We ran r²SCAN+rVV10 on rhombohedral CuGePS (#160) and found that its energy of formation is -0.29 eV per atom. We ran r2SCAN on rhombohedral HfTi₂C₂ (#166) and found that its energy of formation is -0.84 eV per atom.